Simulation summary

We ran r²SCAN on the NiAsP (010) surface (Pca2₁, orthorhombic) (11.1-Å-thick slab) and found that its workfunction is 4.84 eV.
When the Mo₆C₅ (110) surface (C2/m, monoclinic) (13.2-Å-thick slab) is calculated with r²SCAN+SOC, the workfunction is 3.93 eV.
When Ge₃Si₅ (R3m, rhombohedral) is calculated with RPBE, the theoretical largest E_g near the Fermi energy is 0.561 eV and the theoretical highest occupied to lowest unoccupied eigenvalue gap is 0.561 eV.
We ran HSE on Bi at the Ge position in magnesium germanium nitride (P3m1, trigonal) (ε_biaxial = -0.5%, strain plane (0001) in the ordered-cell basis, doping level 1/9) and found that its theoretical highest occupied to lowest unoccupied eigenvalue gap is 0.407 eV.